Computed values

the Ti adatom on Si-terminated C54 TiSi2(111), top atoms shifted to the lowest form found in the cut's own cell, with a the shortest axis and c the longest by PBEsol (remark: not checked against measurements) => effective formation energy (stoichiometric bulk reference, 300 °C) 0.78 eV
ZrSi<sub>2</sub> (space group Cmcm, No. 63), Zr-Si divacancy by PBEsol (remark: the same calculation in r2SCAN missed its lab check on diffusion in compounds) => effective defect formation energy in the stoichiometric compound at 300 °C 2.76 eV
TiSi (space group Pnma, No. 62), V<sub>Ti</sub> defect by RPBE (remark: the same calculation in r2SCAN missed its lab check on diffusion in compounds) => effective defect formation energy in the stoichiometric compound at 300 °C 2.09 eV
adatom of aluminum on the D022 Al<sub>3</sub>Nb(001) surface whose top layer is aluminum, most stable termination, unreconstructed by RPBE (remark: not checked against measurements; this ideal face wouldn't be stable in equilibrium) => effective formation energy (stoichiometric bulk reference, 300 °C) -0.01 eV
the Zr vacancy on Al-terminated D023 Al3Zr(110), ideal cut, lowest-energy termination by r2SCAN (remark: not checked against measurements; its lowest form is Al vacancy plus Al on Zr's site) => effective formation energy (stoichiometric bulk reference, 300 °C) 1.90 eV
HfSi (space group Pnma), interstitial Si by PBEsol (remark: not checked against measurements) => effective defect formation energy in the stoichiometric compound at 300 °C 4.53 eV
ruthenium vacancy on the Al/Ru-terminated (103) face of Ru<sub>2</sub>Al<sub>3</sub> in the Os<sub>2</sub>Al<sub>3</sub> structure, most stable termination, unreconstructed by PBEsol (remark: not checked against measurements; uses lower magnetic states in which it wasn't relaxed) => effective formation energy (stoichiometric bulk reference, 300 °C) 0.19 eV
single Ca adatom on the Si-terminated R-3m CaSi<sub>2</sub>(0001) surface, most stable termination, unreconstructed by RPBE (remark: not checked against measurements; this ideal face wouldn't be stable in equilibrium) => effective formation energy (stoichiometric bulk reference, 300 °C) 0.06 eV
Ni adatom on Al-terminated D513 Ni2Al3(10-10), most stable termination, unreconstructed by PBEsol (remark: not checked against measurements; a lower form of the defect may exist) => effective formation energy (stoichiometric bulk reference, 300 °C) 1.06 eV
Ru_ad on Ru/Si-terminated RuSi(110) (CsCl type), ideal bulk termination by RPBE (remark: not checked against measurements; its lowest form is Ru on Si's site plus Si adatom; uses lower magnetic states in which it wasn't relaxed) => effective formation energy (stoichiometric bulk reference, 300 °C) 2.75 eV
Al<sub>3</sub>Li (space group Pm-3m, No. 221), Al<sub>i</sub> defect by PBEsol (remark: not checked against measurements; its lowest form is Al on Li's site plus Li interstitial) => effective defect formation energy in the stoichiometric compound at 300 °C 2.17 eV, E<sub>bind</sub> (Al on Li's site and Li interstitial, positive if bound) 0.03 eV
Al<sub>4</sub>Ca (space group I4/mmm, No. 139), Ca on Al's site paired with one Al vacancy by r2SCAN (remark: this method missed its lab check on diffusion in compounds) => effective defect formation energy in the stoichiometric compound at 300 °C 2.12 eV